- MgIr2Sn2 (Pmmn): PBEsol D(E) averaged from about 0.2 eV below to about 0.2 eV above EF 0.416 states/eV per atom
- Pb1 Rh1 Sc3 Si1 Y3 (P-6), ε_biax = -3.6% in the (0001) plane: MS2 (remark: doubtful: the average over energy may be far from the value at the Fermi level itself, and can even change the other way) D(E) averaged from about 0.2 eV below to about 0.2 eV above EF 1.032 states/eV per atom
- Ge1 Pb1 Te6 (P4/mmm): HSE06 D(E) averaged from about 0.2 eV below to about 0.2 eV above EF 0.307 states/eV per atom
- YIrSi3 (I4mm): r2SCAN D(E) averaged from about 0.2 eV below to about 0.2 eV above EF 0.258 states/eV per atom